First-principles data

According to DFT (r2SCAN), a defect pair of iron in an interstitial position and a substitutional gallium dopant in Si (total spin moment of 4 μB in the +1 charge state and 3 μB in the 0 charge state) (remark: the carrier changes its orbital on the way; such barriers missed their lab check, and real ones can be far lower) has a Marcus electron-capture barrier, q = +1 of 1.83 eV, a classical barrier to hole trapping by the defect in charge state 0, from configuration-coordinate curves of 0.01 eV and a Marcus hole-capture barrier, q = 0 of 0.01 eV.